Computed values

Compound; Symmetry; Functional; Remark; Excess enthalpy over a mechanical mixture of P6̄2m W₃Co₂Al₃ and P6̄2m W₃Ni₂Al₃ [meV per atom]
W6Co3NiAl6; P-6; SOGGA; doubtful: it includes the strain energy of another functional's geometry; 0.157